Simulation summary

Compound, Symmetry, System, Theory, Remark, Result, lab value
Ca4Cu2S3O3, "C2, No. 5", -, PBEsol, -, volume 16.5 Å³ per atom, -
ZrSiC2, "P3m1, No. 156", "indium-on-zirconium substitution, 1 out of 9", WC, doubtful: it includes the strain energy of another functional's geometry, substitution energy 2.87 eV, -
Ge8S3Se5, "P1, No. 1", "neutral germanium vacancy (site 1 of 6), relative to the pure elements, supercell of 32 atoms", r²SCAN, doubtful: it includes the strain energy of another functional's geometry, formation energy 1.32 eV, -
URhAl, "P-62m, No. 189", -, r²SCAN, -, density of states within about 0.4 eV of the Fermi level 1.069 states/eV per atom; spin polarisation near the Fermi level 43.52 %; largest spin moment on one atom 2.087 μB, "ordered moment 0.94 μB (ZrNiAl type, for U, polarized neutron diffraction)"
Al3PO7, "R3m, No. 160", "neutral interstitial hydrogen atom, relative to the pure elements, supercell of 33 atoms", SevenNet-l3i5 (machine-learned potential), -, formation energy 1.90 eV, -
Nb2O3, R-3, "(0001) surface, 9.6 Å film", r²SCAN, -, surface energy 1.83 J/m², -
InBiS, -, "I substituting for S in a sheet, 1 in 12", PET-OMAD-S (machine-learned potential), -, substitution energy 0.24 eV, -
Ge3Si11C2, P1, "P substituting for C (next to 4 Si), 1 in 4", PBEsol, doubtful: the cell isn't fully relaxed, density of states within about 0.4 eV of the Fermi level 0.150 states/eV per atom, -
UO2F2, R-3m, "sheet, 3 layers", TASK, -, electron affinity 6.27 eV, -
Be2Cd2SnPb3As8, C2, -, PET-OMAD-S (machine-learned potential), -, transverse speed of sound in a polycrystal 1.879 km/s; elastic Debye temperature 212.2 K, -
Pb3SnSe4(1 0 0) surface, "I4/mmm, No. 139", 9.1 Å thick film, HSE06, -, ionization potential 4.39 eV, -
MgCu2O3, Pmmn, "N substituting for O (5-fold site), 8.33% N", PBEsol, -, lattice constant a 4.017 Å; lattice constant b 9.277 Å; lattice constant c 3.183 Å; mean distance from the doped site to its 5 nearest neighbours 2.049 Å; change in volume per atom -0.793 %, -
RuRh2Co2, P3m1, "Au substituting for Co (next to 9 Co and 3 Rh), 25% Au", PBEsol, -, density of states within about 0.4 eV of the Fermi level 1.239 states/eV per atom; spin polarisation near the Fermi level -8.89 %; net spin moment of the cell 4.87 μB; largest spin moment on one atom 1.763 μB, -
Y3PtAl3Ge2, "P-62m, No. 189", -, r2SCAN-L, -, density of states within about 0.2 eV of the Fermi level 0.433 states/eV per atom, -
MgLaPdSi2, "I-4m2, No. 119", -, PBEsol, -, volume 18.8 Å³ per atom, -
In5NAs3Sb, "R3m, No. 160", "selenium-on-antimony substitution, 1 out of 4", PET-MAD-S 1.6 (machine-learned potential), -, substitution energy -1.14 eV, -